Computed values

amorphous Ga-Zn oxide (Ga:Zn = 2:1), Ga atom (bonded to 4 O and 1 H; to 4 O without the defect; 2.10 Å from the defect) at an O vacancy with one H 2.0 Å away (charge -1; as H on metal; the missing O was bonded to 2 Ga and 2 Zn; the metals nearest to the vacant site are Ga at 1.5 Å, Zn at 1.6 Å, Ga at 2.0 Å, Zn at 2.7 Å and Zn at 2.8 Å)
functional: LAK on r²SCAN geometries
remark: such values missed their lab check; a learned potential made the glass; metals trap two of the electrons
C_Q(⁷¹Ga): 13.9 MHz

a-GaZnO (Ga:Zn = 1:1), Ga atom (bonded to 5 O; 3.65 Å from the defect) at an O vacancy with one H 2.2 Å away (charge -1; as H on metal; the missing O was bonded to 1 Ga and 3 Zn; the metals nearest to the vacant site are Ga at 1.5 Å, Zn at 1.7 Å, Zn at 1.8 Å, Zn at 2.0 Å and Ga at 3.3 Å)
functional: HSE06 on r²SCAN geometries
remark: such values missed their lab check; a learned potential made the glass; metals trap two of the electrons
C_Q(⁷¹Ga): -26.6 MHz

a-InGaO (In:Ga = 1:2), Ga atom (bonded to 4 O; 2.54 Å from the defect) at an O vacancy (charge 0; the missing O was bonded to 1 In and 2 Ga; nearest metals Ga at 1.5 Å, In at 1.5 Å, Ga at 2.5 Å, Ga at 3.3 Å and In at 3.4 Å)
functional: r²SCAN
remark: such values missed their lab check; a learned potential made the glass
C_Q(⁷¹Ga): 31.2 MHz
asymmetry η_Q of the quadrupole coupling tensor: 0.26

amorphous multicomponent oxide with In, Ga and Zn cations in a mole ratio of 1:2:1, Ga atom (bonded to 4 O; 3.68 Å from the defect) at an O vacancy holding one H (charge -1; as H on metal; the missing O was bonded to 1 In, 1 Ga and 1 Zn; nearest metals Zn at 1.7 Å, Ga at 1.9 Å, In at 2.6 Å, Ga at 3.0 Å and Ga at 3.4 Å)
functional: r²SCAN
remark: such values missed their lab check; a learned potential made the glass; it may ionize in a larger cell; metals trap two of the electrons, and in HSE06 such forms are almost never as stable as charge +1
C_Q(⁷¹Ga): 15.9 MHz
asymmetry η_Q of the quadrupole coupling tensor: 0.26

a-GaZnO (Ga:Zn = 5:1), Ga atom (bonded to 5 O at 1.87 to 2.07 Å), sample 4, generated by quenching, no defect introduced
functional: r²SCAN with semicore states
remark: such values missed their lab check; a learned potential made the glass
C_Q(⁷¹Ga): -22.3 MHz

InGaZnO4 with an amorphous structure, Ga atom (with a share of the trapped electrons; neighbours O at 1.87, 1.89 and 1.90 Å; nearest metal Zn at 2.63 Å; 1.89 Å from the defect) at an O vacancy holding one H (charge -1; as H on metal; the missing O was bonded to 1 Ga and 3 Zn; nearest metals Zn at 1.6 Å, Zn at 1.8 Å, Ga at 1.9 Å, Zn at 2.0 Å and In at 3.4 Å)
functional: r²SCAN
remark: such values missed their lab check; a learned potential made the glass; metals trap two of the electrons, and in HSE06 such forms are almost never as stable as charge +1
C_Q(⁷¹Ga): -11.6 MHz
asymmetry η_Q of the quadrupole coupling tensor: 0.40

amorphous multicomponent oxide with In, Ga and Zn cations in a mole ratio of 3:2:1, Ga atom (bonded to 5 O; 3.70 Å from the defect) at an O vacancy holding one H (charge +1; as H on metal; the missing O was bonded to 2 In, 1 Ga and 1 Zn; nearest metals Ga at 1.9 Å, Zn at 2.1 Å, In at 2.3 Å, In at 2.7 Å and In at 3.2 Å)
functional: LAK on r²SCAN geometries
remark: such values missed their lab check; a learned potential made the glass
C_Q(⁷¹Ga): 26.5 MHz

a-InGaO (In:Ga = 1:5), Ga atom (bonded to 5 O at 1.91 to 1.98 Å), sample 5, generated by quenching, no defect introduced
functional: r²SCAN with semicore states
remark: such values missed their lab check; a learned potential made the glass
C_Q(⁷¹Ga): 18.1 MHz

amorphous multicomponent oxide with In, Ga and Zn cations in a mole ratio of 1:4:1, Ga atom (bonded to 6 O; 3.85 Å from the defect) at an O vacancy holding two H (charge 0; as two H on metals; the missing O was bonded to 1 In, 1 Ga and 1 Zn; nearest metals Ga at 1.7 Å, Zn at 2.1 Å, In at 2.3 Å, Ga at 3.3 Å and Ga at 3.7 Å)
functional: HSE06 on r²SCAN geometries
remark: such values missed their lab check; a learned potential made the glass
C_Q(⁷¹Ga): -27.1 MHz

amorphous Ga-Zn oxide (Ga:Zn = 1:5), Ga atom (bonded to 4 O; 3.57 Å from the defect) at an O vacancy (charge 0; the missing O was bonded to 4 Zn; nearest metals Zn at 1.5 Å, Zn at 1.7 Å, Zn at 2.4 Å, Zn at 2.9 Å and Zn at 3.0 Å)
functional: HSE06 on r²SCAN geometries
remark: such values missed their lab check; a learned potential made the glass; includes a lasting rearrangement of the glass; the sign means little, as η is near 1
C_Q(⁷¹Ga): 15.5 MHz

a-InGaO (In:Ga = 1:1), Ga atom (with a share of the trapped electrons; neighbours O at 1.90, 1.90 and 2.00 Å; nearest metal Ga at 2.55 Å; 1.46 Å from the defect) at an O vacancy (charge 0; the missing O was bonded to 1 In and 2 Ga; nearest metals Ga at 1.5 Å, Ga at 1.7 Å, In at 2.3 Å, In at 3.5 Å and In at 3.6 Å)
functional: HSE06 on r²SCAN geometries
remark: such values missed their lab check; a learned potential made the glass; the sign means little, as η is near 1
C_Q(⁷¹Ga): 26.2 MHz
asymmetry η_Q of the quadrupole coupling tensor: 0.95

amorphous In-Ga-Zn oxide (In:Ga:Zn = 1:1:2), Ga atom (with a share of the trapped electrons; neighbours O at 1.87, 1.91 and 1.94 Å; nearest metal Zn at 2.46 Å; 1.51 Å from the defect) at an O vacancy with one H 2.1 Å away (charge -1; as H on metal; the missing O was bonded to 1 Ga and 3 Zn; the metals nearest to the vacant site are Ga at 1.5 Å, Zn at 1.7 Å, Zn at 1.8 Å, Zn at 2.0 Å and Zn at 3.3 Å)
functional: HSE06 on r²SCAN geometries
remark: such values missed their lab check; a learned potential made the glass; it may ionize in a larger cell; metals trap two of the electrons, and in HSE06 such forms are almost never as stable as charge +1; the sign means little, as η is near 1
C_Q(⁷¹Ga): -19.5 MHz
asymmetry η_Q of the quadrupole coupling tensor: 0.93

Ga2O3 with an amorphous structure, Ga atom (bonded to 5 O; 3.58 Å from the defect) at interstitial H (charge -1; as H on metal; nearest metals Ga at 1.5 Å, Ga at 2.6 Å, Ga at 3.4 Å, Ga at 3.4 Å and Ga at 3.5 Å)
functional: r²SCAN
remark: such values missed their lab check; a learned potential made the glass; usually not the lowest form at this charge
C_Q(⁷¹Ga): -9.1 MHz
asymmetry η_Q of the quadrupole coupling tensor: 0.62

a-GaZnO (Ga:Zn = 1:2), Ga atom (bonded to 5 O at 1.81 to 2.21 Å), sample 7, generated by quenching, no defect introduced
functional: LAK on r²SCAN geometries
remark: such values missed their lab check; a learned potential made the glass
C_Q(⁷¹Ga): 24.5 MHz

amorphous multicomponent oxide with In, Ga and Zn cations in a mole ratio of 2:1:1, Ga atom (bonded to 4 O; 3.36 Å from the defect) at interstitial H (charge -1; as a hydroxyl; nearest metals Zn at 2.6 Å, Ga at 2.7 Å, In at 2.7 Å, In at 2.7 Å and Zn at 3.1 Å)
functional: r²SCAN
remark: such values missed their lab check; a learned potential made the glass; it may ionize in a larger cell; metals trap two of the electrons, and in HSE06 such forms are almost never as stable as charge +1
C_Q(⁷¹Ga): 16.0 MHz
asymmetry η_Q of the quadrupole coupling tensor: 0.76

amorphous multicomponent oxide with In, Ga and Zn cations in a mole ratio of 2:3:1, Ga atom (bonded to 4 O; 2.69 Å from the defect) at interstitial H (charge -1; as H on metal; nearest metals Ga at 1.5 Å, Ga at 2.5 Å, Ga at 2.7 Å, In at 2.9 Å and In at 3.2 Å)
functional: r²SCAN
remark: such values missed their lab check; a learned potential made the glass; usually not the lowest form at this charge
C_Q(⁷¹Ga): 8.7 MHz
asymmetry η_Q of the quadrupole coupling tensor: 0.65

amorphous In-Ga-Zn oxide (In:Ga:Zn = 1:3:2), Ga atom (bonded to 4 O; 3.27 Å from the defect) at an O vacancy with one H 2.2 Å away (charge -1; as H on metal; the missing O was bonded to 3 Ga; the metals nearest to the vacant site are Ga at 1.6 Å, Ga at 1.6 Å, Ga at 2.5 Å, Ga at 3.2 Å and Ga at 3.3 Å)
functional: HSE06 on r²SCAN geometries
remark: such values missed their lab check; a learned potential made the glass; metals trap two of the electrons, and in HSE06 such forms are almost never as stable as charge +1
C_Q(⁷¹Ga): 23.1 MHz